Calculated properties

* Hg2P2O7·2H2O in P-1: r2SCAN+rVV10 B_0 48 GPa
* Li2LaTa2O7 in I4/mmm: DFT (r2SCAN) B_0 115 GPa
* NaLuTi2O6 in Pmn2_1: DFT (r2SCAN) B_0 179 GPa
* sodium orthothioborate in C2/c: DFT (r2SCAN) B_0 23 GPa
* TiCrAs in P-62m: DFT (r2SCAN) B_0 118 GPa
* Pb3SnTe4 in R-3m: r2SCAN+rVV10 B_0 45 GPa
* Zr2Ni17 in P63/mmc: DFT (r2SCAN) B_0 206 GPa
* chalcopyrite AGS: r2SCAN+rVV10 B_0 72 GPa; vs experimental value: bulk modulus 60 GPa (chalcopyrite)